r²SCAN predicts that NbNi2Zn (space group Fm-3m) has a volume of 12.9 Å^3/atom. r2SCAN+rVV10 gives CsKZn2As2 (space group P-3m1) a ρ of 4.50 g cm⁻³, a signed distance to the hull of all other phases (positive above) of 2 meV atom⁻¹ and a cohesive energy of 2.45 eV/atom. r²SCAN predicts that CaDyNi3P3O (space group P4/nmm) has a B_0 of 115 GPa. r²SCAN gives Li3Ca2NbP4 (space group P-3m1) a volume of 20.4 Å^3/atom. r²SCAN predicts that BaTiO(BO3)F (space group P1) has a net magnetic moment μ of 0.00 μB/atom. G₀W₀@r2SCAN predicts that TaCr2 (space group Fd-3m) has a G0W0 quasiparticle lifetime of electrons 2 eV above the Fermi level of 5.0 fs, a G0W0 electron inelastic scattering length at 2 eV of 1.2 nm, a G0W0 electron inelastic scattering length at 5 eV of 0.6 nm, a hot-hole lifetime at 2 eV (G0W0) of 7.7 fs and an inelastic mean free path (IMFP) of 2 eV holes from G₀W₀ of 1.2 nm. r²SCAN predicts that Ca2NiCuH6 (space group Fm-3m) (spin-orbit: if heavy) has a line resistivity at 8 nm linewidth and 300 K (square cross-section, r2SCAN with any spin-orbit coupling correction) of 14.5 μΩ cm. r2SCAN+D4 gives PaNTe (space group P4/nmm) a ρ of 9.39 g cm⁻³ and a signed distance to the hull of all other phases (positive above) of -178 meV atom⁻¹.